Computed values

crystal  space group  system  method  remark  defect formation enthalpy ΔH_f [eV]
InPPd5  No. 123  P_{i}^{0} defect, 28-atom supercell, elemental reference states  PET-OMAD-S (machine-learned potential)  -  1.5
AlGa2N3  No. 156  V_{Ga}^{0} defect (site 2 of 4), 48-atom supercell, elemental reference states  PET-OMat-S (machine-learned potential)  -  6.8
Al2AsSb  No. 160  V_{Al}^{0} defect (next to 1 As and 3 Sb), +1.5% equibiaxial strain in (0001) ∥ cubic {111}, supercell size: 52 atoms, pure elemental reservoirs  DFT-LDA  doubtful  2.6
Hf2N6NbZr3  No. 10  O_{i}^{0} defect, 24-atom supercell, elemental reference states  MACE-MPA-0 (machine-learned potential)  -  -0.3
Mo2S5Se3W2  No. 6  Mo_{W}^{0} defect (next to 4 S and 2 Se), 24-atom supercell, elemental reference states  rev-vdW-DF2  doubtful: it includes the strain energy of another functional's geometry  -0.3
Pt2S6Sn  No. 164  S_{Sn}^{0} defect, 36-atom supercell, elemental reference states  PBE+D3(BJ)  -  2.6
WMo3N4  P-3m1  neutral N vacancy (next to 6 Mo), 32-atom cell, from the pure elements  GGA-PBE  -  1.1
AgP2  No. 14  Li_{i}^{0} defect, 24-atom supercell, elemental reference states  GGA-PBE  doubtful: it includes the strain energy of another functional's geometry  0.7
Ca3Ag3AsP2  P3  neutral Ca vacancy, 27-atom cell, from the pure elements  MACE-MPA-0 (machine-learned potential)  -  2.9
PbSSnTe  No. 160  V_{Sn}^{0} defect, 28-atom supercell, elemental reference states  DFT-LDA  doubtful: it includes the strain energy of another functional's geometry  1.7
O6Pb2TiZr  No. 8  V_{O}^{0} defect (next to 1 Ti and 1 Zr), 30-atom supercell, elemental reference states  SevenNet-l3i5+D3(BJ) (machine-learned potential)  -  5.2
InAl5As6  P1  neutral As vacancy (site 6 of 6), 24-atom cell, from the pure elements  GGA-PBEsol  -  3.5
Al3As5Ga3Sb  No. 156  Ga_{Al}^{0} defect (site 1 of 3), 36-atom supercell, elemental reference states  GGA-PBE  doubtful  0.3
Hf4Zr4C3N5  P1  neutral Zr vacancy (site 2 of 4), 32-atom cell, from the pure elements  r2SCAN+D3(BJ)  doubtful: it includes the strain energy of another functional's geometry  4.5
AgY  Pm-3m  neutral Ag vacancy, 32-atom cell, Y-rich  PET-OMat-S (machine-learned potential)  -  0.8
Ge3Si4  No. 8  V_{Si}^{0} defect (site 5 of 8), 42-atom supercell, Si-rich conditions  MACE-MPA-0 (machine-learned potential)  -  2.8